Simulation summary

Calculations on the gas-phase dissociative ionization e⁻ + Nb(O)H(OiPr)2 → NbH(OiPr)2⁺ + O + 2 e⁻ with r2SCAN-D4//ωB97X-D3(BJ) (remark: not checked against measurements) yield a thermochemical threshold at 0 K of 13.99 eV.
With r2SCAN-D4//ωB97X-D3(BJ), we obtain for the gas-phase dissociative electron attachment e⁻ + S(OH)(OtBu) → S(OtBu) + OH⁻ (remark: not checked against measurements) a thermochemical threshold at 0 K of 1.36 eV.
Calculations on the gas-phase dissociative ionization e⁻ + BMe3(SMe2) → BMe2(SMe2) + CH3⁺ + 2 e⁻ with B2GP-PLYP-D3(BJ)//ωB97X-D3(BJ) (remark: not checked against measurements) yield a thermochemical threshold at 0 K of 13.48 eV.
Calculations on the gas-phase dissociative ionization e⁻ + MnCp(CO)2(PH3) → MnCp(CO)(PH3) + CO⁺ + 2 e⁻ with B2GP-PLYP-D3(BJ)//ωB97X-D3(BJ) (remark: not checked against measurements; the double hybrid and the other functionals disagree; a ground state's spin is unsure; spin-contaminated) yield a thermochemical threshold at 0 K of 17.66 eV.
Calculations on the gas-phase dissociative electron attachment e⁻ + La(NCO)3 → La(NCO)2⁻ + NCO with B2GP-PLYP-D3(BJ)//ωB97X-D3(BJ) (remark: not checked against measurements) yield a thermochemical threshold at 0 K of 3.93 eV.
With ωB97M-V//ωB97X-D3(BJ), we obtain for the gas-phase dissociative ionization e⁻ + MnCp(CO)(PH3) → Mn(CO)(PH3) + Cp⁺ + 2 e⁻ (remark: not checked against measurements; a ground state's spin is unsure) a thermochemical threshold at 0 K of 12.17 eV.
With B2GP-PLYP-D3(BJ)//ωB97X-D3(BJ), we obtain for the gas-phase dissociative ionization e⁻ + Si(GeH3)(NMe2)3 → Si(NMe2)3⁺ + GeH3 + 2 e⁻ (remark: not checked against measurements) a thermochemical threshold at 0 K of 8.07 eV.
Calculations on the gas-phase dissociative electron attachment e⁻ + Pd(allyl)2 → Pd(allyl) + allyl⁻ with CCSD(T)//ωB97X-D3(BJ) (remark: not checked against measurements) yield a thermochemical threshold at 0 K of 2.79 eV.
With CCSD(T)//ωB97X-D3(BJ), we obtain for the gas-phase dissociative ionization e⁻ + P(OEt)3 → P(OEt)2 + OEt⁺ (rearranged) + 2 e⁻ (remark: not checked against measurements) a thermochemical threshold at 0 K of 10.34 eV.
With B2GP-PLYP-D3(BJ)//ωB97X-D3(BJ), we obtain for the gas-phase ion-pair formation e⁻ + CoCp(py) → Co(py)⁺ + Cp⁻ + e⁻ (py: pyridine) (remark: not checked against measurements) a thermochemical threshold at 0 K of 7.33 eV.
With B2GP-PLYP-D3(BJ)//ωB97X-D3(BJ), we obtain for the gas-phase dissociative electron attachment e⁻ + LaCl2(OEt) → LaCl2⁻ + OEt (remark: not checked against measurements; a structure keeps a stray imaginary mode) a thermochemical threshold at 0 K of 3.69 eV.
With B2GP-PLYP-D3(BJ)//ωB97X-D3(BJ), we obtain for the gas-phase ion-pair formation e⁻ + V(OH)(OEt)3 → V(OEt)3⁺ + OH⁻ + e⁻ (remark: not checked against measurements) a thermochemical threshold at 0 K of 8.44 eV.